## Co3In2S2 (space group R-3m)
GGA-PBEsol results
remark: doubtful
density of states within about 0.4 eV of the Fermi energy: 0.708 states/eV per atom

## A15 Ti3Ir, Hf at the Ti position, 16.7% Hf
WC results
density of states within about 0.4 eV of the Fermi energy: 1.223 states/eV per atom

## rhombohedral tetratantalum hafnium pentacarbide (space group R-3m, no. 166)
r²SCAN results
density of states within about 0.4 eV of the Fermi energy: 0.272 states/eV per atom

## rhombohedral Hf2CuAl3 (space group R-3m, no. 166), Pb at the Al position, 1 in 12
GGA-PBE results
density of states within about 0.4 eV of the Fermi energy: 0.635 states/eV per atom